Calculated properties

tin sesquioxide (Sn2O3) (space group R-3) | r²SCAN+rVV10 | mean vibrational wavenumber of the Sn sublattice 173 cm⁻¹ | mean vibrational wavenumber of the O sublattice 433 cm⁻¹
ordered Ge0.4375Si0.5625 (space group Pm) | r²SCAN | mean vibrational wavenumber of the Ge sublattice 192 cm⁻¹ | mean vibrational wavenumber of the Si sublattice 335 cm⁻¹
PSe (space group C2/m) | r²SCAN+rVV10 | mean vibrational wavenumber of the P sublattice 289 cm⁻¹ | mean vibrational wavenumber of the Se sublattice 131 cm⁻¹
Cu2CdSnSe2S2 (space group C2) | r²SCAN | mean phonon frequency 159 cm⁻¹ | first-moment Debye temperature 305 K | widest gap in the phonon density of states 33 cm⁻¹ | energy of zero-point lattice vibrations 29.5 meV/atom | constant-volume specific heat capacity at 298 K 0.323 kJ/(kg K)
SnAg2Te2S (space group Cmc21) | r²SCAN+rVV10 | mean vibrational wavenumber of the Ag sublattice 74 cm⁻¹ | mean vibrational wavenumber of the Sn sublattice 127 cm⁻¹ | mean vibrational wavenumber of the Te sublattice 104 cm⁻¹ | mean vibrational wavenumber of the S sublattice 225 cm⁻¹
Sr3As4 (space group Fdd2) | r²SCAN+rVV10 | mean vibrational wavenumber of the Sr sublattice 113 cm⁻¹ | mean vibrational wavenumber of the As sublattice 137 cm⁻¹
Fe(H2PO2)3 (space group R-3) | r²SCAN+rVV10 | mean vibrational wavenumber of the Fe sublattice 240 cm⁻¹ | mean vibrational wavenumber of the H sublattice 1419 cm⁻¹ | mean vibrational wavenumber of the P sublattice 500 cm⁻¹ | mean vibrational wavenumber of the O sublattice 469 cm⁻¹
MnMgY2O6 (space group P21/c) | r²SCAN+U | mean vibrational wavenumber of the Y sublattice 183 cm⁻¹ | mean vibrational wavenumber of the Mg sublattice 359 cm⁻¹ | mean vibrational wavenumber of the Mn sublattice 356 cm⁻¹ | mean vibrational wavenumber of the O sublattice 442 cm⁻¹
alpha-AgSbS2 (space group C2/c) | r²SCAN | mean vibrational wavenumber of the Ag sublattice 70 cm⁻¹ | mean vibrational wavenumber of the Sb sublattice 112 cm⁻¹ | mean vibrational wavenumber of the S sublattice 226 cm⁻¹
Ni6O7 (space group P-1) | r²SCAN+U | mean vibrational wavenumber of the Ni sublattice 250 cm⁻¹ | mean vibrational wavenumber of the O sublattice 432 cm⁻¹
Sr2YCu2GaO7 (space group Ima2) | r²SCAN | mean vibrational wavenumber of the Sr sublattice 135 cm⁻¹ | mean vibrational wavenumber of the Y sublattice 172 cm⁻¹ | mean vibrational wavenumber of the Cu sublattice 226 cm⁻¹ | mean vibrational wavenumber of the Ga sublattice 246 cm⁻¹ | mean vibrational wavenumber of the O sublattice 389 cm⁻¹
Ir2Ba4O9 (space group P-3m1) | r²SCAN | mean vibrational wavenumber of the Ba sublattice 99 cm⁻¹ | mean vibrational wavenumber of the Ir sublattice 191 cm⁻¹ | mean vibrational wavenumber of the O sublattice 369 cm⁻¹
Ni2TlS2 (space group I4/mmm) | r²SCAN | mean vibrational wavenumber of the Tl sublattice 37 cm⁻¹ | mean vibrational wavenumber of the Ni sublattice 157 cm⁻¹ | mean vibrational wavenumber of the S sublattice 226 cm⁻¹
Ba2CuZn2P3 (space group P63/mmc) | r²SCAN | mean phonon frequency 160 cm⁻¹ | first-moment Debye temperature 308 K | widest gap in the phonon density of states 0 cm⁻¹ | energy of zero-point lattice vibrations 29.8 meV/atom | constant-volume specific heat capacity at 298 K 0.335 kJ/(kg K)
CdSiAsP (space group Cc) | r²SCAN | mean vibrational wavenumber of the Cd sublattice 100 cm⁻¹ | mean vibrational wavenumber of the Si sublattice 341 cm⁻¹ | mean vibrational wavenumber of the As sublattice 178 cm⁻¹ | mean vibrational wavenumber of the P sublattice 299 cm⁻¹
Cr3CoMg2S8 (space group R-3m) | r²SCAN | mean vibrational wavenumber of the Mg sublattice 268 cm⁻¹ | mean vibrational wavenumber of the Co sublattice 232 cm⁻¹ | mean vibrational wavenumber of the Cr sublattice 239 cm⁻¹ | mean vibrational wavenumber of the S sublattice 271 cm⁻¹
ZnAlPS (space group R3m) | r²SCAN | mean vibrational wavenumber of the Zn sublattice 144 cm⁻¹ | mean vibrational wavenumber of the Al sublattice 321 cm⁻¹ | mean vibrational wavenumber of the P sublattice 313 cm⁻¹ | mean vibrational wavenumber of the S sublattice 268 cm⁻¹
bismuth telluride chloride (BiTeCl) (space group P63mc) | r²SCAN+rVV10 | mean vibrational wavenumber of the Bi sublattice 77 cm⁻¹ | mean vibrational wavenumber of the Te sublattice 103 cm⁻¹ | mean vibrational wavenumber of the Cl sublattice 126 cm⁻¹
Ga2SiO4F2 (space group Pnma) | r²SCAN | mean vibrational wavenumber of the Ga sublattice 251 cm⁻¹ | mean vibrational wavenumber of the Si sublattice 581 cm⁻¹ | mean vibrational wavenumber of the O sublattice 530 cm⁻¹ | mean vibrational wavenumber of the F sublattice 345 cm⁻¹
gadolinium pyrosilicate (Gd2Si2O7) (space group P21/c) | r²SCAN | mean vibrational wavenumber of the Gd sublattice 129 cm⁻¹ | mean vibrational wavenumber of the Si sublattice 594 cm⁻¹ | mean vibrational wavenumber of the O sublattice 491 cm⁻¹
Re7U4Si6 (space group Im-3m) | r²SCAN | mean vibrational wavenumber of the U sublattice 111 cm⁻¹ | mean vibrational wavenumber of the Re sublattice 145 cm⁻¹ | mean vibrational wavenumber of the Si sublattice 332 cm⁻¹
InMgAgSe3 (space group Cm) | r²SCAN+rVV10 | mean vibrational wavenumber of the Ag sublattice 73 cm⁻¹ | mean vibrational wavenumber of the Mg sublattice 248 cm⁻¹ | mean vibrational wavenumber of the In sublattice 123 cm⁻¹ | mean vibrational wavenumber of the Se sublattice 143 cm⁻¹
Cu7Si (space group Fm-3m) | r²SCAN | mean vibrational wavenumber of the Cu sublattice 167 cm⁻¹ | mean vibrational wavenumber of the Si sublattice 245 cm⁻¹
SrVSi2O6 (space group C2/c) | r²SCAN+U | mean vibrational wavenumber of the Sr sublattice 143 cm⁻¹ | mean vibrational wavenumber of the V sublattice 257 cm⁻¹ | mean vibrational wavenumber of the Si sublattice 583 cm⁻¹ | mean vibrational wavenumber of the O sublattice 504 cm⁻¹